orthorhombic BaAuGa (Pnma)
functional: r²SCAN
calculated bandgap: 0.00 eV

Zr2TiCo2Si3 (Cmc21), +1% biaxial strain in the (001) plane
functional: r²SCAN+SOC
calculated bandgap: 0.00 eV

tetragonal MnPd8 (I4/mmm)
functional: HSE12
calculated bandgap: 0.00 eV

Ba2PdCu3Ga4 (P-4m2)
functional: r²SCAN
calculated bandgap: 0.00 eV

HfZr3Se12 (Cm), +3% uniaxial strain along [010]
functional: HSE06+D3
calculated bandgap: 1.36 eV

monoclinic Cs4MgCdGe2 (C2/m), on the lattice of Cs4MgCdPb2
functional: HSE06
calculated bandgap: 0.31 eV

rhombohedral Ni3Pb4 (R-3m)
functional: r²SCAN
calculated bandgap: 0.00 eV

rhombohedral Al7Sb5As2 (R3m)
functional: r²SCAN+rVV10
calculated bandgap: 0.83 eV

Zr3O (P6322), at 20 GPa
functional: TM
calculated bandgap: 0.00 eV

In2Zr2Se3S3 (Pm), +1% biaxial strain in the (001) plane
functional: HSE06
calculated bandgap: 0.00 eV

monoclinic Cu4HfZrSe6 (Pm), -1.6% uniaxial strain along [010]
functional: HSE06+D3(BJ)
calculated bandgap: 0.93 eV

monoclinic PtI2Br (C2/c), +2% biaxial strain in the (001) plane, other dimensions held
functional: r²SCAN0
calculated bandgap: 1.88 eV

rhombohedral As, +1.5% uniaxial strain along [11-20]
functional: LDA
calculated bandgap: 0.00 eV
experiment: unstrained As (amorphous): band gap = 1.18 eV (300 K)

trigonal MnAs2O6 (P-31m), spins parallel
functional: PBE0
calculated bandgap: 3.57 eV

rhombohedral HgIn4As4Se (R3m), +1.5% shear strain between [0001] and [1-100]
functional: HSE06
calculated bandgap: 0.26 eV

tetragonal EuCo4P3 (P4/mmm)
functional: HSE06
calculated bandgap: 0.00 eV

tetragonal Co2Pt2PdNi (P4mm), -0.75% biaxial strain in the (001) plane
functional: LDA
calculated bandgap: 0.00 eV

tetragonal MnCoAl (I4mm), on the lattice of MnCoGa
functional: HSE06
calculated bandgap: 0.00 eV

hexagonal SrIn6Zn4 (P-6m2)
functional: vdW-DF-C09
calculated bandgap: 0.00 eV

monoclinic AgNCO (P21/m)
functional: TASK
calculated bandgap: 4.24 eV

α-B2O3 (P3121), started as P31
functional: PBEsol+D3(BJ)
calculated bandgap: 6.37 eV
experiment: band gap = 9.0 eV (α, hexagonal)

cubic SrSnS3 (Pm-3m)
functional: SCAN
calculated bandgap: 0.00 eV

CsKMoOF5 (Imm2), -1% biaxial strain in the (010) plane
functional: PBEsol
calculated bandgap: 1.06 eV

tetragonal InGa2 (I4/mmm), +3% biaxial strain in the (001) plane, other dimensions held
functional: PBEsol
calculated bandgap: 0.00 eV